compound & case & method & remark & minimum bond distance r_min(Rh–Rh) [angstrom] & upper end of the Rh–Rh bond-length range [angstrom] & Rh–Xe bond length to the adsorbate [angstrom] \\
\hline
bare Rh(111) & surface Rh atom (bonded to 9 Rh, and to Xe of the adsorbate; level with the adsorbate-free surface's top heavy atom) beside reacted XeF2 (split into Xe (on Rh) and 2 × F (on Rh)), coverage 1.01 per nm² & r²SCAN+rVV10 & other products may be lower & 2.65 & 2.71 & 2.94 \\